Compound, Space group, Case, Functional, Remark, CBM depth below vacuum [eV]
N3ScY2, "P-3m1, no. 164", "(11-20) slab, slab thickness = 8.4 Å", DFT-LDA, -, 3.02
Al2As2Ga3Sb3, "I-4m2, no. 119", "(100) slab, slab thickness = 4.2 Å", PBEsol+D3(BJ), "doubtful: the cells may differ in a second way, such as a distortion that only some of them made, so their differences needn't come from the stated change", 3.78
GaBr2, -, "(001) film, about 10 Å thick", HSE, -, 3.29
ordered W0.4Mo0.6S2, "Cm, no. 8", "sheet, 2L", N12, doubtful, 4.09
AgBiSr, "F-43m, no. 216", "(110) slab, slab thickness = 5.0 Å", r²SCAN+D3(BJ), -, 2.78
ordered Sc0.4In0.6N, "R3m, no. 160", "(11-20) slab, slab thickness = 3.5 Å", optPBE-vdW, -, 3.41
AgTl2CrCl6, C2/m, "(010) surface, 10.3 Å film", GGA-PBEsol, -, 4.98
InAlSb2, R3m, "(11-20) surface, 11.2 Å film", r²SCAN+rVV10, -, 4.12